First-principles data

We ran HSE06 + transition-state theory with a kT/h prefactor on Si dangling bond with two Si and one O back bonds near the Si(001)/SiO2 interface (1.2 Å into the Si from interface 1, total charge +1, reaction: Si-H + H in a bond of the channel → bare Si + H2) (remark: one path at one site in one model; the reactants have a lower arrangement; this method missed its lab check) and found that its log₁₀ of the forward reaction rate (s⁻¹) including zero-point energy at 125 °C is -0.5 and its log₁₀ of the forward reaction rate (s⁻¹) including zero-point energy at 400 °C is 5.2.
When a regular Si-O bond near the boundary between an amorphous HfO2 layer and its amorphous SiO2 underlayer (model 2) (0.7 Å into the amorphous SiO2 from interface 1, total charge 0, reaction: Si-O + H2 → Si-H + H-O) is calculated with RPBE + transition-state theory with a kT/h prefactor (remark: one path at one site in one model; an end point may not be fully relaxed; may include a change elsewhere in the stack; not checked against measurements), the log₁₀ of the forward reaction rate (s⁻¹) including zero-point energy at 125 °C is -23.8, the log₁₀ of the forward reaction rate (s⁻¹) including zero-point energy at 400 °C is -8.6, the log10(k_reverse [s⁻¹]) at 125 °C, incl. ZPE is 6.3 and the log10(k_reverse [s⁻¹]) at 400 °C, incl. ZPE is 9.3.